Simulation summary

Crystal & Symmetry & Case & Method & Mean density of states in a window of roughly ±0.4 eV centred on EF [states/eV per atom] & Spin polarization P close to the Fermi level [%] & net spin magnetic moment per cell [μB] & Maximum site-projected spin moment [μB] \\
\hline
Mn4GaGe3 & R3 & neutral Mn vacancy (next to 2 Ga, 5 Ge and 6 Mn), 32-atom cell & DFT (r2SCAN) & 0.466 & -40.18 & 35.42 & 2.800 \\